Simulation summary

compound  space group  system  theory  result
Be6Te5O  P31m  -  PET-OMAD-S (machine-learned potential)  bulk elastic modulus 69 GPa
SrCuIn  C2/m  on the lattice of SrAgIn  DFT-HSE06  calculated E_gap 0.00 eV